DFT results

Crystal & Space group & System & Method & Electronic DOS in a window of about ±0.4 eV centered on the Fermi energy [states/eV per atom] \\
\hline
Al$_{3}$BN$_{2}$P$_{2}$ & P3m1, no. 156 & V$_\text{N}^{0}$ (next to 1 B), 32-atom supercell & r2SCAN+rVV10 & 0.134 \\
Mg$_{7}$P$_{2}$Sc$_{7}$Se$_{12}$ & P1, no. 1 & far configuration & DFT (PBEsol) & 0.484 \\